Computed values

r2SCAN predicts that the 10 non-hydroxyl O atoms (those within 4 Å of the defect) at interstitial H (charge -1; as a hydroxyl; nearest metals Ga at 2.2 Å, Zn at 2.4 Å, In at 2.7 Å, Ga at 2.8 Å and Zn at 2.9 Å) in low-density amorphous InGaZnO4 (5.53 g/cm³) (remark: not checked against measurements; a learned potential made the glass; metals trap two of the electrons, and in HSE06 such forms are almost never as stable as charge +1; includes a lasting rearrangement of the glass; without the cell's charged background, about 0.2 eV higher per unit of positive charge) has a mean initial-state ΔE_B(O 1s) relative to the same atoms with no defect of -0.13 eV.